Simulation summary

Within PBEsol, HfPtSe2Te2 (P2/m) (at 6 GPa) is found to have a V/N of 21.7 Å³ per atom.
Within PBEsol, orthorhombic LaYAl2O6 (Imm2, orthorhombic) (-4.5% [001] uniaxial strain) is found to have a V/N of 10.3 Å³ per atom.